Simulation summary

single Ir adatom at an A-type step on Ir(111) with In in every other edge site | transition-state theory on r2SCAN+rVV10 (remark: this method missed its lab check on barriers; the adatom is metastable, as it's lower once it enters or rearranges the surface; the added element's arrangement is assumed; the prefactor is assumed, and may be tenfold off; only a scale, as the barrier is under 3 kT) | rate per path of descending the step by exchange (400 °C): 1.6e+11 s⁻¹
a single Cu adatom at a close-packed step of Nb(110) | transition-state theory on r2SCAN+rVV10 with PBEsol's prefactor (remark: this method missed its lab check on barriers; the program warned about an electronic state; the slab's magnetism may be an artefact; the prefactor is assumed, and may be tenfold off) | rate per path of descending the step by exchange (25 °C): 1.4 s⁻¹ | rate per path of descending the step by exchange (100 °C): 350 s⁻¹ | rate per path of descending the step by exchange (250 °C): 190000 s⁻¹ | rate per path of descending the step by exchange (400 °C): 6.4e+06 s⁻¹
one adsorbed hafnium atom at a step with a triangular microfacet (B type) on the (0001) surface of titanium | transition-state theory on PBEsol (remark: the same calculation in r2SCAN+rVV10 missed its lab check on barriers; the adatom is metastable, as it's lower once it enters or rearranges the surface; the prefactor is assumed, and may be tenfold off) | rate per path of descending the step by exchange (25 °C): 1.6e+07 s⁻¹ | rate per path of descending the step by exchange (100 °C): 1.6e+08 s⁻¹ | rate per path of descending the step by exchange (250 °C): 2.2e+09 s⁻¹ | rate per path of descending the step by exchange (400 °C): 9.7e+09 s⁻¹
single adatom of Sb at a step of type A (square microfacet) on Pt(111) | transition-state theory on r2SCAN+rVV10 with PBEsol's prefactor (remark: this method missed its lab check on barriers; the slab's magnetism may be an artefact; the prefactor is assumed, and may be tenfold off) | rate per path of descending the step by exchange (25 °C): 1500 s⁻¹ | rate per path of descending the step by exchange (100 °C): 110000 s⁻¹ | rate per path of descending the step by exchange (250 °C): 1.4e+07 s⁻¹ | rate per path of descending the step by exchange (400 °C): 2e+08 s⁻¹
one adsorbed tin atom at a step with a triangular microfacet (B type) on the (111) surface of gold | transition-state theory on PBEsol with r2SCAN+rVV10's prefactor (remark: the same calculation in r2SCAN+rVV10 missed its lab check on barriers; the prefactor is assumed, and may be tenfold off; only a scale, as the barrier is under 3 kT) | rate per path of descending the step by exchange (250 °C): 1.2e+11 s⁻¹ | rate per path of descending the step by exchange (400 °C): 2.2e+11 s⁻¹